monoclinic N4TiV2Zr in P2/m, -1.2% biaxial strain in the (001) plane by GGA-PBE (remark: doubtful) => density of states within about 0.2 eV of the Fermi level 0.534 states/eV per atom, energy relative to the unstrained cell 4.533 meV/atom, mean in-plane stress, positive in tension -6.047 GPa
hexagonal NbReS4 in P-6m2 by GGA-PBE => density of states within about 0.2 eV of the Fermi level 0.761 states/eV per atom
NaO in P42/mmc by GGA-PBEsol (remark: doubtful: the k-mesh, or the interpolation on it, may be too coarse) => density of states within about 0.2 eV of the Fermi level 0.713 states/eV per atom, mean Fermi velocity 2.295 10⁵ m/s
cubic Ta (tantalum) in Fm-3m by WC => density of states within about 0.2 eV of the Fermi level 1.244 states/eV per atom, mean Fermi velocity 5.511 10⁵ m/s
hexagonal CuTi in P-6m2, at 7.5 GPa by GGA-PBEsol => density of states within about 0.2 eV of the Fermi level 0.972 states/eV per atom, mean Fermi velocity 3.143 10⁵ m/s
hexagonal N2TiZr in P-6m2, +3% biaxial strain in the (10-10) plane by GGA-PBE => density of states within about 0.2 eV of the Fermi level 0.317 states/eV per atom, mean Fermi velocity 4.911 10⁵ m/s, energy relative to the unstrained cell 32.27 meV/atom, mean in-plane stress, positive in tension 14.55 GPa
rhombohedral CuMn2Ni in R3m by DFT-LDA => density of states within about 0.2 eV of the Fermi level 1.224 states/eV per atom, mean Fermi velocity 2.461 10⁵ m/s
tetragonal NbO4Zr in P-4m2 by BLYP => density of states within about 0.2 eV of the Fermi level 0.676 states/eV per atom
TaGa3 in I4/mmm by WC => density of states within about 0.2 eV of the Fermi level 0.204 states/eV per atom, mean Fermi velocity 4.387 10⁵ m/s
tetragonal Bi2Cu4LiP in P4/mmm by PBEsol+D3 => density of states within about 0.2 eV of the Fermi level 0.376 states/eV per atom
trigonal MoSe2Te2V in P3m1, on the lattice of WMoSe2Te2 by DFT-LDA => density of states within about 0.2 eV of the Fermi level 0.424 states/eV per atom, spin polarisation near the Fermi level -14.64 %, largest spin moment on one atom 0.567 μB
hexagonal MoS4Ta in P-6m2, +1.5% biaxial strain in the (0001) plane by r2SCAN+rVV10 => density of states within about 0.2 eV of the Fermi level 0.385 states/eV per atom
orthorhombic CoGePtSi in Pmc21, -4.5% uniaxial strain along [100], other dimensions held by GGA-PBE => density of states within about 0.2 eV of the Fermi level 0.284 states/eV per atom, energy relative to the unstrained cell 20.02 meV/atom, uniaxial stress, positive in tension -9.877 GPa
tetragonal AgF2 (silver(II) fluoride) in P42/mnm by DFT-LDA => density of states within about 0.2 eV of the Fermi level 0.623 states/eV per atom
tetragonal CoNiSi4 in P4/mmm by vdW-DF2 => density of states within about 0.2 eV of the Fermi level 0.185 states/eV per atom
trigonal FeMnNi in P3m1 by GGA-PBEsol => density of states within about 0.2 eV of the Fermi level 1.292 states/eV per atom, mean Fermi velocity 2.782 10⁵ m/s, Drude plasma energy (mean over directions) 5.878 eV, Drude plasma energy (in the basal plane) 6.723 eV, Drude plasma energy (along c) 3.642 eV, resistivity times mean free path, ρλ (mean over directions) 5.588 10⁻¹⁶ Ω m²